First-principles data

| Formula | Space group | Case | Theory | Remark | Result |
|---|---|---|---|---|---|
| Ca2SrTe3(010) surface | Immm | film thickness 9.6 Å | DFT-PBEsol | - | specific surface energy 0.3 J m⁻² |
| diindium trisulfide(010) surface | Fddd | film thickness 8.0 Å | hybrid DFT (HSE06) | doubtful: this method may have relaxed the cell to another structure than the given one | specific surface energy 0.3 J m⁻² |
| CuAg2Mg(100) surface | I4/mmm | film thickness 6.0 Å | HSE03 | - | density of electronic states g(E) within roughly 0.2 eV on either side of the Fermi level 0.297 states/eV per atom |
| MnCaCl4 | - | substitutional chromium on the manganese site (Cr(Mn)) in a sheet, 1 out of 6 | DFT (r2SCAN) | - | net spin magnetic moment per cell 29 μB; maximum spin magnetic moment on a single atom 4.590 μB |
| InAl4P4As | R3m | - | DFT (r2SCAN) | - | directionally averaged hole effective mass (harmonic mean) 0.367 m₀ |
| NbLaNaKO5 | P4/nmm | substitutional tantalum on the niobium site (Ta(Nb)), 1 out of 4 | hybrid DFT (HSE06) | - | theoretical widest band gap in the vicinity of the Fermi level 5.106 eV; theoretical E_gap (HOMO-LUMO) 5.106 eV |
| CoPdO2 delafossite | - | - | SCAN | - | density of electronic states g(E) within roughly 0.4 eV on either side of the Fermi level 0.158 states/eV per atom |
| cubic perovskite strontium ferrate(IV) | Pm-3m | - | r²SCAN-L | doubtful | density of electronic states g(E) within roughly 0.4 eV on either side of the Fermi level 0.228 states/eV per atom; electron spin polarization in an energy window around EF -25.65 % |
| Al2CoLaMg | P4/mmm | substitutional copper on the cobalt site (Cu(Co)), 1 out of 8 | PET-OMat-S (machine-learned potential) | - | ΔE_sub 0.9 eV |
| MnFr3O4 | Imm2 | - | r²SCAN+rVV10 | - | maximum spin magnetic moment on a single atom 1.556 μB |
| InNaK2P2 | C2/c | - | rev-vdW-DF2 | - | theoretical widest band gap in the vicinity of the Fermi level 1.082 eV; theoretical E_gap (HOMO-LUMO) 1.082 eV |
| Ni2CoTi2Si4 | P-3m1 | - | DFT (r2SCAN) | - | a-axis lattice constant 3.868 angstrom; c-axis length 9.576 angstrom |
| zirconium tungstate | Pmn21 | neutral tungsten vacancy (V(W)) (site 2 of 2), 44-atom cell, chemical potentials of the pure elements | MS-PBEl | doubtful: it includes the strain energy of another functional's geometry | E_f 12.7 eV |
| In7P6As | C2 | - | r²SCAN+D3(BJ) | - | theoretical widest band gap in the vicinity of the Fermi level 0.961 eV; theoretical E_gap (HOMO-LUMO) 0.961 eV |
| ScY4S5 | I4/mmm | neutral sulfur vacancy (V(S)) (next to 6 Y), 50-atom cell, chemical potentials of the pure elements | DFT-PBEsol | - | E_f 4.1 eV |
| Si6CGe5 | Pm | neutral carbon interstitial (C(i)), 24 atoms/cell | N12 | doubtful: the average over energy may be far from the value at the Fermi level itself, and can even change the other way | density of electronic states g(E) within roughly 0.4 eV on either side of the Fermi level 0.098 states/eV per atom |
| Ga3AlZnPd3Sr2 | Cm | - | DFT-PBEsol | - | enthalpy of formation -0.6 eV per atom |
| Bi4Ni3CoZr4 | P-43m | - | DFT-PBEsol | - | enthalpy of formation -0.4 eV per atom |
| Cu2Pd3W | P4/mmm | - | DFT (r2SCAN) | - | enthalpy of formation -0.1 eV per atom |
| TaSc8(001) surface | I4/mmm | film thickness 9.0 Å | hybrid DFT (HSE06) | - | theoretical energy gap 0.0 eV |
| Al6Cu2NiPt(010) surface | Cm | film thickness 6.2 Å | DFT (r2SCAN) | - | specific surface energy 1.5 J m⁻² |
| Mo6Ti2CN3 | C2 | - | DFT-PBEsol | - | density of electronic states g(E) within roughly 0.4 eV on either side of the Fermi level 0.478 states/eV per atom |
| Bi2EuO4Cl | P4/mmm | neutral europium vacancy (V(Eu)), 32-atom cell, chemical potentials of the pure elements | hybrid DFT (HSE06) | doubtful: it includes the strain energy of another functional's geometry | E_f 14.8 eV |
| Hf3Ru2NiGa2Al | Amm2 | - | DFT-PBEsol | - | density of electronic states g(E) within roughly 0.4 eV on either side of the Fermi level 0.557 states/eV per atom |
| Ca2InGaN2 | P4mm | - | DFT-PBEsol | - | density of electronic states g(E) within roughly 0.4 eV on either side of the Fermi level 0.108 states/eV per atom |
| V11Cr | Cmmm | - | r²SCAN+rVV10 | - | density of electronic states g(E) within roughly 0.4 eV on either side of the Fermi level 1.480 states/eV per atom |
| Co3VSe4 | P-43m | substitutional arsenic on the selenium site (As(Se)), 12.5% As substitution | DFT-PBEsol | - | density of electronic states g(E) within roughly 0.4 eV on either side of the Fermi level 0.887 states/eV per atom |
| In3La9N2 | P-3m1 | substitutional sulfur on the nitrogen site (S(N)), 1 out of 4 | DFT (r2SCAN) | - | a-axis lattice constant 7.353 angstrom; c-axis length 9.019 angstrom; mean distance between the dopant and its 6 nearest neighbours 2.755 angstrom; per-atom volume change ΔV/V0 3.196 % |
| HfTi9Ge6 | P312 | neutral Ti vacancy (site 4 of 4), 32-atom cell | hybrid DFT (HSE06) | - | density of electronic states g(E) within roughly 0.4 eV on either side of the Fermi level 0.444 states/eV per atom |
| ordered Sn0.25Si0.75 | P-4m2 | neutral silicon vacancy (V(Si)) (next to 2 Si and 2 Sn), in the silicon-rich limit, using a cell of 32 atoms | DFT (LDA) | - | E_f 1.9 eV |
| ScCu9Al2 | C2/m | neutral O interstitial, 36-atom cell, from the pure elements | hybrid DFT (HSE06) | doubtful: it includes the strain energy of another functional's geometry | E_f -3.1 eV |
| SnHf2N4 | Cmcm | - | DFT (r2SCAN) | - | electron effective mass m* 0.61 m₀ |